Calculated properties

We ran r2SCAN ΔSCF on r2SCAN+rVV10 geometries on a C atom (bonded to H, 2 C and N; one of 2 alike) of intact adsorbed SiH3(NiPr2) on dehydrated amorphous SiO2 surface exposing strained silicon atoms and bearing 1.4 free OH groups per square nanometer (surface coverage 0.69 nm⁻²) (remark: not checked against measurements; one small patch, and a learned potential made the glass; the surface is metastable, as it has a lower form; at best metastable, as a reacted form is lower) and found that its core-level C 1s binding-energy shift (relative to C bonded to H, N and 2 C in gaseous SiH3(NiPr2)) is 0.56 eV, its initial-state part of the C 1s shift (relative to C bonded to H, N and 2 C in gaseous SiH3(NiPr2)) is 1.37 eV and its final-state (screening) part of the C 1s shift (relative to C bonded to H, N and 2 C in gaseous SiH3(NiPr2)) is -0.81 eV.